Calculated properties

At the r2SCAN+rVV10 and r2SCAN level, Ba<sub>2</sub>OI<sub>2</sub> in Ibam, orthorhombic shows a conduction-band Fröhlich electron–phonon coupling constant of 2.81, a conduction-band polaron binding energy of 72 meV, an electron polaron mass of 0.94 m_e and a mean longitudinal optical phonon energy of 25 meV.
At the r2SCAN+U level, PtCr2O6 in Pnnm (at 300 K) shows a lattice thermal conductivity (k<sub>L</sub>) of 28 W/m·K, a κ<sub>L</sub> (isotopically pure) of 29 W/m·K, a κ<sub>L</sub> at 100 nm grain size of 13 W/m·K, a lattice thermal diffusivity of 10 mm²/s, a volumetric heat capacity at constant volume of 2.85 MJ/(m³ K) and a heat-capacity-weighted anharmonic phonon linewidth as a percentage of frequency of 0.68.